First-principles data

Calculations on CdInPSe in R3m, No. 160 with r2SCAN+rVV10 yield a shear modulus of elasticity of 23.5 GPa, a modulus of elasticity of 62.6 GPa, a transverse contraction ratio of 0.33, a ρ of 5.22 g cm⁻³, a bulk modulus of 61.8 GPa and a universal elastic anisotropy (AU) of 0.92.
With DFT-r2SCAN, we obtain for VAu4 in I4/m, No. 87 a shear modulus of elasticity of 39.3 GPa, a modulus of elasticity of 108 GPa, a transverse contraction ratio of 0.38, a ρ of 16.4 g cm⁻³, a bulk modulus of 146 GPa and a universal elastic anisotropy (AU) of 0.87.
Calculations on apatite-type NaSr3Y(PO4)3F in P-3, No. 147 with DFT-r2SCAN yield a shear modulus of elasticity of 40.6 GPa, a modulus of elasticity of 105 GPa, a transverse contraction ratio of 0.29, a ρ of 4.03 g cm⁻³, a bulk modulus of 81.9 GPa and a universal elastic anisotropy (AU) of 0.42.
With DFT-r2SCAN, we obtain for full-Heusler Ni2NbSn a shear modulus of elasticity of 46.7 GPa, a modulus of elasticity of 129 GPa, a transverse contraction ratio of 0.39, a ρ of 9.40 g cm⁻³, a bulk modulus of 189 GPa and a universal elastic anisotropy (AU) of 3.1. In the lab, it shows a density of 9.34 g/cm³ (AlCu2Mn type, powder, X-ray density).
Calculations on Y3AsTe3 in P63/m, No. 176 with r2SCAN+rVV10 yield a shear modulus of elasticity of 20.5 GPa, a modulus of elasticity of 51.4 GPa, a transverse contraction ratio of 0.25, a ρ of 4.72 g cm⁻³, a bulk modulus of 33.9 GPa and a universal elastic anisotropy (AU) of 0.24.
With DFT-r2SCAN, we obtain for YFeSi2 in P21/m a shear modulus of elasticity of 78.4 GPa, a modulus of elasticity of 191 GPa, a transverse contraction ratio of 0.22, a ρ of 5.15 g cm⁻³, a bulk modulus of 113 GPa and a universal elastic anisotropy (AU) of 0.39.
Calculations on MoNi2Ru in I-4m2 with DFT-r2SCAN yield a shear modulus of elasticity of 108 GPa, a modulus of elasticity of 286 GPa, a transverse contraction ratio of 0.33, a ρ of 10.4 g cm⁻³, a bulk modulus of 273 GPa and a universal elastic anisotropy (AU) of 1.0.
Calculations on Sr2CoIr in R3m, No. 160 with r2SCAN+rVV10 yield a shear modulus of elasticity of 15.1 GPa, a modulus of elasticity of 39.9 GPa, a transverse contraction ratio of 0.32, a ρ of 5.88 g cm⁻³, a bulk modulus of 31.9 GPa and a universal elastic anisotropy (AU) of 7.9.
With DFT-r2SCAN, we obtain for BaCdAs2O7 in P-1, No. 2 a shear modulus of elasticity of 27.3 GPa, a modulus of elasticity of 71.8 GPa, a transverse contraction ratio of 0.32, a ρ of 5.27 g cm⁻³, a bulk modulus of 62.9 GPa and a universal elastic anisotropy (AU) of 1.1.
With DFT-r2SCAN, we obtain for Ca2Rh2Zn3 in C2/m, No. 12 a shear modulus of elasticity of 29.6 GPa, a modulus of elasticity of 77.0 GPa, a transverse contraction ratio of 0.30, a ρ of 5.98 g cm⁻³, a bulk modulus of 60.7 GPa and a universal elastic anisotropy (AU) of 1.1.
With DFT-r2SCAN, we obtain for BaPt2InSn in P21/m, No. 11 a shear modulus of elasticity of 17.8 GPa, a modulus of elasticity of 49.9 GPa, a transverse contraction ratio of 0.40, a ρ of 10.4 g cm⁻³, a bulk modulus of 85.8 GPa and a universal elastic anisotropy (AU) of 2.2.
Calculations on SrNi5Ge2 in Immm, No. 71 with DFT-r2SCAN yield a shear modulus of elasticity of 57.1 GPa, a modulus of elasticity of 148 GPa, a transverse contraction ratio of 0.29, a ρ of 7.50 g cm⁻³, a bulk modulus of 118 GPa and a universal elastic anisotropy (AU) of 0.58.